otherwise H-covered Si(110), band of the Si-H stretch of SiH bonded to three Si (the lower in wavenumber of 2 such; one mode per cell) at the reacting site after the step SiH3CH3(g) → SiH3* + CH3* (at two bonded surface atoms (bare Si and bare Si)), 1.3 nm² cell; DFT-PBEsol (remark: not checked against measurements; the product may have lower forms; rough, from few k-points); infrared intensity (per cell, summed over both in-plane directions): 69 km/mol
amorphous In-Ga-Zn-O (In:Ga:Zn = 1:1:2), In atom (bonded to 5 O; 2.73 Å from the defect) at an O vacancy (charge +2; the missing O was bonded to 1 In and 2 Zn; nearest metals Zn at 2.0 Å, Zn at 2.4 Å, In at 2.7 Å, Ga at 3.1 Å and Ga at 3.5 Å); DFT-r2SCAN (remark: not checked against measurements; a learned potential made the glass; without the cell's charged background, about 0.2 eV higher per unit of positive charge; with the core hole its sign may differ); initial-state In 1s binding-energy shift (relative to its element's mean in the defect-free film): 0.37 eV; initial-state In 1s binding-energy shift (relative to the same atom without the defect): 0.28 eV
cubic Y2O3 (Ia-3, no. 206), Hf-for-Y substitution complexed with H in an interstitial position (Hf_{Y}–H_{i}), charge 0, C1 symmetry, local vibrational mode: the highest of 3; DFT-r2SCAN; isotope shift of the harmonic wavenumber (D in place of the defect's H): -331.5 cm-1; harmonic H/D wavenumber ratio (D in place of the defect's H): 1.396
Ni(EtCp)2 adsorbed on Ni/Si-terminated NiSi(111) precovered with 7.8 Ni per nm², supercell area of 1.54 nm²; rev-vdW-DF2 (remark: an adsorbate's ring lies on the surface, and has nearly left its metal); net Bader charge on the adsorbate: -0.26 e; work function change on adsorption: -0.93 eV; highest harmonic wavenumber of the adsorbate: 3141 cm-1
wurtzite AlN (P63mc), Pd on Al's site, charge -3; PBEsol (partly with r2SCAN force constants) + T-matrix (remark: not checked against measurements; the defect's scattering is probably a little low; a charged defect's resonance can depend on the cell's size; from a small supercell, whose images affect the defect strongly; rough, as an atom is too loosely held to be harmonic); lowest resonant phonon-scattering frequency (sharp or broad, from the scattering phase shifts): 0.95 THz
gas-phase protolysis MoCp2Cl2 + CH3OH → Mo(CH3O)CpCl2 + CpH; ωB97X-D3(BJ); Mo-O distance (new bond in the first product): 1.86 Å; Mo-O Mayer bond order (new bond in the first product): 1.02; Hirshfeld charge on the Mo in the first product: 0.61 e; H-C distance (new bond in the second product): 1.11 Å; H-C Mayer bond order (new bond in the second product): 0.92
bare anatase TiO2(101), ordered monolayer of the carboxylic acid C12H24O3 (R-COOH → RCOO* + H*, R = 11-hydroxyundecyl, H* on a surface anion), 5.17 molecules per nm², 2 per cell; r2SCAN+rVV10 on rev-vdW-DF2 geometries (remark: not checked against measurements); reaction energy per molecule (from the uncoated surface and the gas, negative if favourable): -2.36 eV
HfZrO4 (Pc), Mg on Hf's site next to N on O's site, polar orthorhombic phase, Hf and Zr in alternate (001) planes, charge +2, spin 1/2, on the O site with 2 Hf and 1 Zr at a mean 2.11 Å, about C1 symmetry, nucleus: O with 2 Hf at 2.12 to 2.21 Å and 2 Zr at 2.13 to 2.29 Å, 2.56 Å from the atom with the most spin; PBEsol on HSE06 geometries; isotropic ¹⁷O hyperfine coupling a: -5.02 MHz; axial ¹⁷O hyperfine coupling b (A∥ = a + 2b): -3.08 MHz; quadrupole coupling eQVzz/h of ¹⁷O: -1.28 MHz; net spin on the atom (in its Voronoi cell): 0.019 electrons
Co (P63/mmc, no. 194), under equibiaxial tensile strain in the (10-10) plane, relaxed along the normal; DFT-PBEsol (remark: past the first instability in PBEsol); magnetic moment (per 2-atom cell, at 8% biaxial strain): 3.37 μB; magnetic moment (per 2-atom cell, at 10% biaxial strain): 3.45 μB; magnetic moment (per 2-atom cell, at 11.4% biaxial strain): 3.51 μB; magnetic moment (per 2-atom cell, at 12% biaxial strain): 3.54 μB; magnetic moment (per 2-atom cell, at 13% biaxial strain): 3.6 μB; magnetic moment (per 2-atom cell, at 14% biaxial strain): 3.62 μB
amorphous HfO2 surface at a coverage of 6.7 OH per nm², surface O atom (bonded to H and Hf, and to Ta of the adsorbate; donating an H bond to O; 0.1 Å below the adsorbate-free surface's top heavy atom) beside intact adsorbed Ta(NMe2)5, θ = 0.84 nm⁻²; PBEsol ΔSCF on r2SCAN+rVV10 geometries (remark: its lab check passed, but had no case like this; one small patch, and a learned potential made the glass; a bond of the surface opens); core-level O 1s binding energy (from the vacuum level of the adsorbate-free surface, calibrated to one measured line): 535.49 eV; core-level O 1s binding-energy shift (relative to the substrate's own line): 0.97 eV
glassy InGaZnO4, reaction In-O + NH3 → In-NH2 + H-O of one molecule with one In-O bond, avg. over 3 typical bond sites; rev-vdW-DF2 on r2SCAN+rVV10 geometries (remark: barely checked against measurements; a learned potential made the glass; probably about 0.2 eV too low, to judge by coupled cluster on molecules; the search is unsure in glasses with a metal; at some sites the attacked bond doesn't fully break); transition-state energy (relative to the free gas and the empty glass): 2.34 eV
Rh(CH2CHCH2)3* + O* → Rh(CH2CHCH2)2* + CH2CH(CH2)O* on Rh(211) predosed to 7.9 O per nm², supercell area of 1.78 nm²; harmonic transition-state theory on rev-vdW-DF2 (remark: this method missed its lab check on clean surfaces' barriers; the layer rearranges into a higher form than its reference, and a lower one may exist; the barrier may be far too high, as the path may not begin at the reactant's lowest pose; the surface itself rearranges; only an estimate, as no saddle converged; may be too fast, as any rise to the separated fragments isn't counted); log10 of the forward rate constant in s⁻¹ (200 °C, per site at unit coverages): -10.8; log10 of the forward rate constant in s⁻¹ (300 °C, per site at unit coverages): -6.4; log10 of the forward rate constant in s⁻¹ (400 °C, per site at unit coverages): -3.4
θ-Al2O3, O vacancy (V_{O}), O site in a shell of 3 Al, mean radius 1.83 Å, charge states +2 and +1 with net moments of 0 μB and 1 μB respectively; DFT-HSE06 (remark: one charge is never the lowest (negative U)); mass-weighted displacement ΔQ between the charge states (+2/+1): 6.48 amu^½ Å; largest displacement of an atom between the charge states (+2/+1): 1.14 Å
clean AlAs(110), reaction As(CH3)3(g) → As(CH3)2* + CH3* (dissociative adsorption; As(CH3)2 goes to the As atom and CH3 to the Al atom) at two bonded surface atoms (bare Al and bare As), 1.36 nm² cell; HSE06-D3(BJ)//r2SCAN+rVV10 (remark: its k-points omit Γ, so the gap may be too wide); calculated gap of the thin slab with its surface states (before the step): 2.20 eV; highest occupied level of the slab (before the step, relative to vacuum): -6.00 eV; lowest unoccupied level of the slab (before the step, relative to vacuum): -3.81 eV; calculated gap of the thin slab with its surface states (at the transition state): 1.03 eV; calculated gap of the thin slab with its surface states (with the products adsorbed): 2.23 eV
Ti substituting for Al at the Σ9 (221)[1-10] symmetric tilt grain boundary in CsCl-type RuAl, 1 solute atom per 0.80 nm²; DFT-r2SCAN (remark: not checked against measurements); segregation energy from a substitutional site in bulk RuAl (negative if bound) (most stable site): 0.05 eV
Ge(001) 2×1 surface without co-adsorbates, reaction Br* + H* → HBr(g) (recombinative desorption) at facing atoms of two dimer rows (Ge-Br and Ge-H), 2.56 nm² supercell; r2SCAN+rVV10 (remark: this method missed its lab check on barriers; no saddle was found); activation barrier: 1.83 eV
hydroxylated monoclinic ZrO2(-111), with 4.5 bridging OH per nm², Zr atom (in C7H11NZr; bonded to N and 5 C, and to 3 O of the surface) of the adsorbed product of the step O-H* + O-Zr(C5H5)(NMe2)2* → (O)2Zr(C5H5)(NMe2)* + HNMe2 (earlier: ZrCp(NMe2)3 binds at O-H and loses NMe2 as HNMe2), coverage 0.75 per nm²; r2SCAN+rVV10 (remark: the product may have lower forms); bond length Zr-N: 2.23 Å; shortest bond length Zr-C: 2.54 Å; longest bond length Zr-C: 2.58 Å; shortest bond length Zr-O (to the surface): 1.95 Å; longest bond length Zr-O (to the surface): 2.53 Å; height above the adsorbate-free surface's top heavy atom: 1.1 Å
amorphous gallium-zinc oxide (1:2 Ga:Zn), O atom (bonded to 1 Ga and 3 Zn; 3.24 Å from the defect) at an O vacancy holding one H (charge +1; as H on metal; the missing O was bonded to 1 Ga and 3 Zn; nearest metals Ga at 1.8 Å, Zn at 2.3 Å, Zn at 2.4 Å, Zn at 2.5 Å and Zn at 3.6 Å); LAK on r2SCAN geometries (remark: such values missed their lab check; a learned potential made the glass); quadrupole coupling C_Q of ¹⁷O: 2.64 MHz
amorphous In-Ga-Zn-O (In:Ga:Zn = 4:2:3), In atom (bonded to 5 O; to 6 O without the defect; 2.41 Å from the defect) at an O vacancy (charge 0; the missing O was bonded to 2 In and 2 Zn; nearest metals Zn at 1.8 Å, In at 1.9 Å, Zn at 2.1 Å, In at 2.4 Å and Ga at 3.4 Å); DFT-r2SCAN (remark: not checked against measurements; a learned potential made the glass; with the core hole its sign may differ); initial-state In 1s binding-energy shift (relative to its element's mean in the defect-free film): 0.23 eV; initial-state In 1s binding-energy shift (relative to the same atom without the defect): 0.36 eV
Al3Ir (P63/mmc), free-standing 0.85 nm diameter [2-1-10] nanowire, 16 atoms per repeat, as Al12Ir4; DFT-r2SCAN (remark: this method missed its lab check on elements' work functions; partly reconstructed from the ideal cut); work function: 4.03 eV
InMe3 adsorbed on α-cristobalite SiO2(101) with 4.9 OCH3 per nm², associative (non-dissociative) adsorption at 0.61 nm⁻²; r2SCAN+rVV10 (remark: at best metastable, as a reacted form is lower in r2SCAN+rVV10); shortest bond from adsorbate In to surface O: 2.44 Å; largest change in In-C bond length on adsorption: 0.019 Å
dangling bond of N3≡Ga• type near the GaN(0001)/HfO2 interface, 0.7 Å into the GaN from interface 1, the Ga face, (0001), of GaN against HfO2, total charge 0, reaction: Ga-H + H2O → Ga-OH + H2; RPBE + transition-state theory with a kT/h prefactor (remark: one path at one site in one model; not checked against measurements); log10 of the zero-point-corrected forward rate per second (at 125 °C): 0.2; log10 of the zero-point-corrected forward rate per second (at 400 °C): 5.6; log10 of the zero-point-corrected reverse rate per second (at 125 °C): -0.8; log10 of the zero-point-corrected reverse rate per second (at 400 °C): 5.1
RhSi (Pnma, no. 62), Al-for-Rh substitution (Al_{Rh}), rich limits from the elemental reference phases or the onset of spontaneous vacancy formation, neglecting secondary compound phases; PBEsol on r2SCAN geometries (remark: not checked against measurements); solution energy (Rh-rich, Al from bulk Al): 1.75 eV; solution energy (Si-rich, Al from bulk Al): -0.02 eV
amorphous In-Ga-Zn oxide (In:Ga:Zn = 5:1:6), O atom (bonded to 2 In and 2 Zn; 2.66 Å from the defect) at an O vacancy with one H 3.7 Å away (charge -1; as H on metal; the missing O was bonded to 2 In and 2 Zn; the metals nearest to the vacant site are Zn at 1.8 Å, In at 2.0 Å, Zn at 2.3 Å, In at 2.7 Å and In at 3.4 Å); HSE06 on r2SCAN geometries (remark: such values missed their lab check; a learned potential made the glass; it may ionize in a larger cell; metals trap two of the electrons, and in HSE06 such forms are almost never as stable as charge +1); quadrupole coupling C_Q of ¹⁷O: -2.52 MHz
HCOOH* → HCO* + OH* on PF3-precovered Ir(111) (2.9 PF3/nm²), supercell area of 1.03 nm²; RPBE//rev-vdW-DF2 (remark: not checked against measurements); reaction energy (each species adsorbed separately): 0.49 eV
C at the coincidence interface of Cu(111) with C-terminated 3C-SiC(-1-1-1), most stable site, one solute atom per 0.72 nm², matched at 13:9 surface cells, rotated by 13.9°, SiC strained by -1.4% and -1.4%; DFT-r2SCAN (remark: an idealized interface, with no sites tried inside the SiC); Hirshfeld magnetic moment of the C solute: 0.00 μB; Voronoi volume of the C solute: 8.0 Å³
reactant complex of the gas-phase abstraction Rh(EtCp)(CO)2 + H → Rh(cyclo[C(CHCH3)CHCHCHCH])(CO)2 + H2, S = 1/2; r2SCAN-D4//ωB97X-D3(BJ) (remark: not checked against measurements); enthalpy at 298 K relative to the separated reactants: -115.7 kJ/mol
amorphous silicon oxycarbide with 9% C and no H (modelled as Si42C10O64), reaction Si-C + HCl → Si-Cl + H-C of one molecule with one Si-C bond, lowest found in a search over such bonds; r2SCAN+rVV10 (remark: barely checked against measurements; the glass is a bond-switching model; probably about 0.2 eV too low, to judge by coupled cluster on molecules); transition-state energy (relative to the free gas and the empty glass): 1.11 eV
gas-phase dissociation ZrCl3(hmds) → ZrCl3 + hmds, hmds: bis(trimethylsilyl)amido; ωB97M-V//ωB97X-D3(BJ) (remark: not checked against measurements); bond dissociation energy at 0 K: 4.63 eV
amorphous indium-gallium oxide (1:5 In:Ga), O atom (bonded to 3 Ga; 3.37 Å from the defect) at an O vacancy (charge 0; the missing O was bonded to 3 Ga; nearest metals Ga at 1.5 Å, Ga at 2.0 Å, Ga at 2.1 Å, In at 3.5 Å and Ga at 3.7 Å); DFT-r2SCAN (remark: not checked against measurements; a learned potential made the glass; with the core hole its sign may differ); initial-state O 1s binding-energy shift (relative to its element's mean in the defect-free film): -0.24 eV; initial-state O 1s binding-energy shift (relative to the same atom without the defect): -0.39 eV
the reaction CH3C(CH)NC(CH2)NC(CH2)CH3* → CH3C(CH)NC(CH2)NC(CH2)CH2* + H* on Al/Cu-terminated η2-CuAl(001) (axes b < c < a); RPBE//rev-vdW-DF2; activation barrier from the adsorbed reactant: 1.22 eV
F replacing N at the 180° (21-30) DW in wurtzite-phase GaN, stepped IDB* (a kink each 2½ cells), propagating through movement of those kinks, net defect charge +2, one defect in each 87 Å² of wall; HSE06 on r2SCAN+rVV10 geometries (remark: not checked against measurements); barrier for the same area of wall without the defect: 1.137 eV